Computed values

amorphous In-Ga-Zn oxide (In:Ga:Zn = 3:1:1), O atom (bonded to 3 In and 1 Zn; 3.18 Å from the defect) at an O vacancy (charge 0; the missing O was bonded to 2 In and 2 Zn; nearest metals Zn at 1.4 Å, Zn at 1.5 Å, In at 2.4 Å, In at 2.6 Å and Zn at 3.6 Å); HSE06 on r2SCAN geometries (remark: such values missed their lab check; a learned potential made the glass); quadrupole coupling C_Q of ¹⁷O -2.31 MHz